Task: estimate the HISS result for interstitial H near the interface of amorphous ZrO2 on amorphous Al2O3 (3.3 Å into the amorphous ZrO2 from interface 1, bonded to 1 O at charge +1, bonded to 2 Zr at charge -1) (remark: one site in one model; shallow levels aren't counted).
Answer: stable charge state at the VBM of amorphous ZrO2 1 e and thermodynamically stable charge state for EF at the a-ZrO2 CBM -1 e